| compound | space group | case | method | remark | result |
|---|---|---|---|---|---|
| copper(II) tantalate(001) surface | P-1 | slab thickness = 5.9 Å | r2SCAN+SOC | not the ground state | magnetization M 0.11 μB/atom |
| Cu2HfS2Se(001) surface | C2/m | slab thickness = 19.9 Å | r2SCAN+rVV10 | - | electron affinity χ 3.79 eV |
| Ta3NbRu4 | P4/mmm | - | MACE-MPA-0 (machine-learned potential) | - | bulk modulus B_0 208 GPa |
| nickel phosphorus triselenide | C2/m | nanosheet, 2 monolayers | rVV10 | not the ground state | vacuum work function 5.07 eV |
| GaB2As2Sb(100) surface | Imm2 | slab thickness = 5.3 Å | r2SCAN | - | vacuum work function 5.09 eV |
| face-centered cubic zirconium | - | point defect W_Zr, substitution level 1/27 | LDA | - | DOS within ~0.4 eV of E_F 1.513 states/eV per atom |
| Co3CuS8 | R-3 | point defect Ir_Co, substitution level 1/6 | HSE06 | - | total spin magnetic moment of the cell 4 Bohr magnetons; maximum atom-resolved spin moment 1.330 Bohr magnetons |
| HfTi2Te6 | P-31m | - | r2SCAN+D3(BJ) | - | E_f -0.87 eV atom⁻¹ |
| Sc6TeSe | Amm2 | - | HSE06 | - | DOS within ~0.4 eV of E_F 0.742 states/eV per atom; Hill-averaged shear modulus G_H 36.51 GPa; E_VRH 93.67 GPa; maximum zone-centre phonon frequency ω_max of the modelled cell 255.7 cm^-1; ν_VRH 0.283; longitudinal acoustic velocity (polycrystalline average) 5.234 km s⁻¹ |
| WCrMn4 | F-43m | point defect Cu_Cr, substitution level 1/4 | HISS | doubtful: the cells may be in different spin or electronic states, so their differences needn't come from the stated change | DOS within ~0.4 eV of E_F 0.281 states/eV per atom |
| Sn3S2Se4 | - | point defect V_Sn[0] (next to 1 S and 5 Se) in a sheet, 27-atom host supercell | PBEsol | - | thickness excluding van der Waals radii 3.496 angstrom; mean outward NN displacement Δr around the defect -0.416 angstrom; largest displacement magnitude among host-lattice atoms 2.290 angstrom |
| Cs2CaCdI6 | - | slab model of the (10-10) surface, roughly 7 angstroms thick | HISS | - | valence band maximum below the vacuum level 6.39 eV |
| rock-salt TaC | Fm-3m | Bi substituting for Ta, 1 in 27 | r2SCAN | - | unit-cell edge length a 4.487 angstrom; average of the 6 shortest interatomic distances from the doping site 2.334 angstrom; relative change in volume per atom 1.639 % |
| ZrTaCoNi3 | R3m | - | r2SCAN | doubtful: the average over energy may be far from the value at the Fermi level itself, and can even change the other way | DOS within ~0.4 eV of E_F 1.038 states/eV per atom |
| HfZr2MoC4 | C2/m | (010) surface, 4.8 Å film | PET-OMat-S (machine-learned potential) | - | surface formation energy 2.94 J m⁻² |
| Nb5W4(100) surface | I4/mmm | slab thickness = 9.7 Å | vdW-DF3-opt1 | - | calculated band gap 0.00 eV |